Computed values

Formula & Space group & Functional & Remark & Formation energy referenced to the Pm3̄m phases of BaZrO₃ and BaTaO₃ [meV per atom] \\
\hline
Ba₂ZrTaO₆ & Fm3̄m, #225 & PBE & doubtful: it includes the strain energy of another functional's geometry & -5.056 \\